DFT-r2SCAN gives L10 NiFe ([001] axis strained uniaxially by +2%) an average DOS within approximately ±0.2 eV of the Fermi level of 0.601 states/eV per atom, a mean Fermi velocity ⟨vF⟩ of 5.097 10⁵ m/s, a degree of spin polarisation around EF of -51.75 %, a maximum atom-resolved spin moment of 2.902 μB, an E_strain of 2.038 meV atom⁻¹ and a uniaxial tensile stress (negative in compression) of 3.458 GPa. In the lab, unstrained Fe0.5Ni0.5 (alloy, Fm-3m) shows an ordered moment of 2.54 μB (single crystal, for Fe, 300 K, disordered, neutron scattering). MS2 predicts that K₂CuFeF₆ (space group P4/mmm) has an average DOS within approximately ±0.2 eV of the Fermi level of 0.257 states/eV per atom, a degree of spin polarisation around EF of -21.56 % and a maximum atom-resolved spin moment of 1.624 μB. DFT-PBEsol predicts that Fe₃Co₂Ni (space group P3̄m1) has an average DOS within approximately ±0.2 eV of the Fermi level of 1.212 states/eV per atom, a degree of spin polarisation around EF of -75.75 % and a maximum atom-resolved spin moment of 2.699 μB. SCAN gives GeAl₂ (space group P3̄m1) an average DOS within approximately ±0.2 eV of the Fermi level of 0.406 states/eV per atom. AM05 predicts that B₃InN₂As₂ (space group P3m1) has an average DOS within approximately ±0.2 eV of the Fermi level of 0.065 states/eV per atom. DFT-PBEsol gives TiTaGe₂ (space group Pmm2) (under biaxial strain of -1% in the (100) plane) an average DOS within approximately ±0.2 eV of the Fermi level of 0.461 states/eV per atom, a mean Fermi velocity ⟨vF⟩ of 5.673 10⁵ m/s and a direction-averaged in-plane stress σip (positive for tension) of -1.941 GPa. DFT-PBEsol gives Sr₂HfNbO₆ (space group P4/mmm) an average DOS within approximately ±0.2 eV of the Fermi level of 0.239 states/eV per atom. r²SCAN+rVV10 predicts that ScBN₂ (space group P3̄m1) (lattice parameters set to AlBN₂ values) (remark: doubtful) has an average DOS within approximately ±0.2 eV of the Fermi level of 0.500 states/eV per atom. PW91 predicts that Ta₂VC₃ (space group Immm) (under biaxial strain of +2.4% in the (001) plane) has an average DOS within approximately ±0.2 eV of the Fermi level of 0.487 states/eV per atom, an E_strain of 23.34 meV atom⁻¹ and a direction-averaged in-plane stress σip (positive for tension) of 14.18 GPa. DFT (LDA) predicts that NaCl-type ZrB (lattice parameters set to ZrC values) has an average DOS within approximately ±0.2 eV of the Fermi level of 0.507 states/eV per atom and a mean Fermi velocity ⟨vF⟩ of 6.998 10⁵ m/s. DFT-PBE predicts that Ti₂MnFe (space group P4/mmm) has an average DOS within approximately ±0.2 eV of the Fermi level of 0.623 states/eV per atom, a mean Fermi velocity ⟨vF⟩ of 3.903 10⁵ m/s, a degree of spin polarisation around EF of -45.37 %, a G_Hill of 83.86 GPa, a VRH Young's modulus of 217.9 GPa and an elastic stiffness constant C11 of 339.4 GPa. DFT-r2SCAN gives CuZr (space group Pm3̄m) an average DOS within approximately ±0.2 eV of the Fermi level of 1.362 states/eV per atom and a mean Fermi velocity ⟨vF⟩ of 2.937 10⁵ m/s. DFT-r2SCAN predicts that Hf3ZrCP3 (space group Amm2) has an average DOS within approximately ±0.2 eV of the Fermi level of 0.323 states/eV per atom. DFT (LDA) gives IrCu₂In (space group R3m) (2.5 GPa) an average DOS within approximately ±0.2 eV of the Fermi level of 0.471 states/eV per atom. DFT-PBE predicts that WC (space group P6₃mc) (under biaxial strain of +2% in the (0001) plane) has an average DOS within approximately ±0.2 eV of the Fermi level of 0.442 states/eV per atom, an E_strain of 4.786 meV atom⁻¹ and a direction-averaged in-plane stress σip (positive for tension) of 2.831 GPa. DFT-PBE gives PdInSn (space group P3m1) an average DOS within approximately ±0.2 eV of the Fermi level of 0.374 states/eV per atom and a mean Fermi velocity ⟨vF⟩ of 8.188 10⁵ m/s. PBE+D3 gives ordered SnSSe₀.₅Te₀.₅ (space group P3m1) (under biaxial strain of +1% in the (0001) plane) an average DOS within approximately ±0.2 eV of the Fermi level of 0.233 states/eV per atom, an E_strain of 1.542 meV atom⁻¹ and a direction-averaged in-plane stress σip (positive for tension) of 0.977 GPa. rSCAN gives B2 PtTi (space group Pm-3m) (remark: doubtful) an average DOS within approximately ±0.2 eV of the Fermi level of 1.306 states/eV per atom. DFT-r2SCAN predicts that a freestanding sheet of NbS₂ has an average DOS within approximately ±0.2 eV of the Fermi level of 0.622 states/eV per atom. WC predicts that ordered Si₀.₅Sn₀.₅ (space group P3m1) has an average DOS within approximately ±0.2 eV of the Fermi level of 0.178 states/eV per atom. DFT-PBEsol predicts that Zr₂Ti₂NbN₅ (space group Immm) (8 GPa) has an average DOS within approximately ±0.2 eV of the Fermi level of 0.389 states/eV per atom. DFT-r2SCAN predicts that Fe₃Co₂Pd (space group P3̄m1) has an average DOS within approximately ±0.2 eV of the Fermi level of 0.956 states/eV per atom, a degree of spin polarisation around EF of -71.87 % and a maximum atom-resolved spin moment of 3.075 μB. PBE+D3(BJ) gives rock-salt AlAs an average DOS within approximately ±0.2 eV of the Fermi level of 0.389 states/eV per atom and a mean Fermi velocity ⟨vF⟩ of 7.579 10⁵ m/s. LDA (VWN) gives Ta4NbC5 (space group R-3m) (-2% uniaxial strain along [0001]) an average DOS within approximately ±0.2 eV of the Fermi level of 0.358 states/eV per atom. TPSS predicts that TaVCSi (space group R3m) has an average DOS within approximately ±0.2 eV of the Fermi level of 0.898 states/eV per atom. DFT-PBE gives Pb₂CdSeTe₂ (space group I4mm) (under biaxial strain of +3% in the (001) plane) (remark: doubtful) an average DOS within approximately ±0.2 eV of the Fermi level of 0.051 states/eV per atom. DFT-PBEsol predicts that fcc Ca (space group Fm3̄m) (1 GPa) has an average DOS within approximately ±0.2 eV of the Fermi level of 1.249 states/eV per atom, a mean Fermi velocity ⟨vF⟩ of 3.450 10⁵ m/s, a direction-averaged ωp of 3.822 eV and a ρ0λ averaged over transport directions of 12.17 10⁻¹⁶ Ω m². DFT-PBE gives Nb4SiCN2 (space group C2/m) (+1.5% biaxial strain in the (001) plane) an average DOS within approximately ±0.2 eV of the Fermi level of 0.393 states/eV per atom, an E_strain of 6.538 meV atom⁻¹ and a direction-averaged in-plane stress σip (positive for tension) of 5.257 GPa. rev-vdW-DF2 predicts that LuNi2B2C (space group I4/mmm) (+0.75% uniaxial strain along [110]) has an average DOS within approximately ±0.2 eV of the Fermi level of 0.491 states/eV per atom. DFT-PBEsol predicts that Hf₂ZrSe₃Te₃ (space group P3m1) (under biaxial strain of +0.5% in the (0001) plane) has an average DOS within approximately ±0.2 eV of the Fermi level of 0.235 states/eV per atom. DFT-PBE gives AgFeOTe (space group R3m) (remark: not the ground state) an average DOS within approximately ±0.2 eV of the Fermi level of 0.728 states/eV per atom, a mean Fermi velocity ⟨vF⟩ of 3.518 10⁵ m/s, a degree of spin polarisation around EF of -34.03 % and a maximum atom-resolved spin moment of 3.453 μB. LDA (VWN) gives MoSSe (space group P3m1) (lattice parameters set to HfSSe values) (remark: doubtful) an average DOS within approximately ±0.2 eV of the Fermi level of 0.614 states/eV per atom.